Calculated properties

formula	symmetry	theory	result	expt.
hexagonal cadmium monosulfide	-	GW (G0W0 from r2SCAN)	calculated band gap 2.48 eV	band gap = 2.4 eV (bulk)
CaCuP2O7	P-1	HSE06	calculated E_g (direct) 4.27 eV	-
PbCuO2Cl	Cmcm	HSE06	calculated E_g (direct) 2.03 eV; calculated fundamental gap including spin–orbit effects 1.75 eV; calculated direct band gap with SOC 1.97 eV	-
CaYMo2O8	I-4	r2SCAN+U shifted to the HSE06 gap	calculated absorption edge offset above E_g 0.02 eV; E_onset (direct absorption, α = 10/μm) 1.75 eV; direct optical absorption coefficient α at λ = 589 nm 1.4 per μm; η_max of an ideal 0.5 μm thick solar cell (direct transitions only) 16.9 %	-
Mn2Nb3VO12	Pc	r2SCAN+U	energy above the convex hull 9 meV atom⁻¹; volumetric mass density 5.11 g cm⁻³	-
CrIr4Ga3	P4/mmm	r²SCAN	magnetization M 0.00 Bohr magnetons per atom	-
Cs2InBi2	C2/m	r2SCAN+rVV10	In 5s PDOS at E_F (states/eV/In atom) 0.085; In 5p PDOS at E_F (states/eV/In atom) 0.17; Bi 6s PDOS at E_F (states/eV/Bi atom) 0.015; Bi 6p PDOS at E_F (states/eV/Bi atom) 0.54	-
La2MnPt3Si4	P-4m2	r²SCAN	g(E_F) 0.38 per eV per atom	-